Simulation summary

isolated In(ads) at step B (triangular microfacet) of Au(111) was studied in transition-state theory on PBEsol with r2SCAN+rVV10's prefactor (remark: the same calculation in r2SCAN+rVV10 missed its lab check on barriers), where its rate constant k(25 °C) per path for hops along the step's lower edge equals 2.1e+08 s⁻¹, its rate constant k(100 °C) per path for hops along the step's lower edge equals 1.2e+09 s⁻¹, its rate constant k(250 °C) per path for hops along the step's lower edge equals 9.4e+09 s⁻¹ and its rate constant k(400 °C) per path for hops along the step's lower edge equals 2.9e+10 s⁻¹.

a single Bi adatom at a type-A step edge (square microfacet) of Hf(0001) was studied in transition-state theory on RPBE with PBEsol's prefactor (remark: the same calculation in r2SCAN+rVV10 missed its lab check on barriers; the slab's magnetism may be an artefact), where its rate constant k(25 °C) per path for hops along the step's lower edge equals 7.7e+07 s⁻¹, its rate constant k(100 °C) per path for hops along the step's lower edge equals 5.2e+08 s⁻¹, its rate constant k(250 °C) per path for hops along the step's lower edge equals 4.7e+09 s⁻¹ and its rate constant k(400 °C) per path for hops along the step's lower edge equals 1.6e+10 s⁻¹.